KAs4O6I [P6/mmm, no. 191] / PBE / formation energy: -1.27 eV/atom
AlGaIn3Sb5 [R3m, no. 160] / MACE-MPA-0+D3(BJ) (machine-learned potential) / volume: 32.3 Å³/atom
TlSnF3 [Pm-3m] / PBEsol / computed smallest direct gap: 1.523 eV
SbNbBi2Br2 [P-6m2, no. 187] / LDA / volume: 25.2 Å³/atom